* trigonal ZrTe<sub>2</sub>(0001) on a hexagonal Mg(0001) substrate: r2SCAN+rVV10 work of separation 0.628 J/m2, shortest distance across the interface 2.87 Å, contact potential difference (CPD) 1.12 eV
* hexagonal WC(10-10) on a tetragonal Zr<sub>2</sub>Si(001) substrate: r2SCAN+rVV10 work of separation 4.83 J/m2, shortest distance across the interface 2.28 Å, contact potential difference (CPD) 1.25 eV